First-principles data

| compound | space group | case | functional | result |
|---|---|---|---|---|
| Al5Mo3 | P4/mmm | strained +4.5% in shear between [110] and [001] | r²SCAN | mean distance to the nearest neighbour 2.686 Å; shortest distance from Al to its first shell of neighbours 2.682 Å; longest distance from Al to its first shell of neighbours 2.875 Å |
| As2Cu4Sr | R-3m | ε_biax = -3% in the (0001) plane, all other strains zero | r²SCAN | mean distance to the nearest neighbour 2.501 Å; shortest distance from As to its first shell of neighbours 2.390 Å; longest distance from As to its first shell of neighbours 3.073 Å |
| NbO4W | Cmmm | cell parameters taken from WTiO4 | GGA-PBE | mean distance to the nearest neighbour 1.962 Å; mean distance from the Nb site to its 6 nearest neighbours 2.021 Å |
| GeN8Sn5 | Pm | strained +3% in shear between [001] and [010] | GGA-PBE | mean distance to the nearest neighbour 1.996 Å; shortest distance from Ge to its first shell of neighbours 1.861 Å; longest distance from Ge to its first shell of neighbours 1.973 Å |
| AgAl2Cu | Pmm2 | +4.5% strain along [001], no Poisson relaxation | r²SCAN | mean distance to the nearest neighbour 2.681 Å; shortest distance from Ag to its first shell of neighbours 2.727 Å; longest distance from Ag to its first shell of neighbours 2.970 Å |
| Se2SnTe2Zr | - | sheet, ε_biax = -1.5% in plane | GGA-PBEsol | mean distance to the nearest neighbour 2.729 Å; height between the outermost atoms 3.484 Å; shortest distance from Sn to its first shell of neighbours 2.740 Å; longest distance from Sn to its first shell of neighbours 2.943 Å |
| Ge2O6TiZr | R3m | +2.4% strain along [0001], no Poisson relaxation | GGA-PBEsol | mean distance to the nearest neighbour 1.946 Å; shortest distance from Zr to its first shell of neighbours 1.987 Å; longest distance from Zr to its first shell of neighbours 2.258 Å |
| Ge3Ni4Si | Pm | ε_biax = +2.4% in the (010) plane, all other strains zero | GGA-PBE | mean distance to the nearest neighbour 2.368 Å; shortest distance from Si to its first shell of neighbours 2.304 Å; longest distance from Si to its first shell of neighbours 2.494 Å |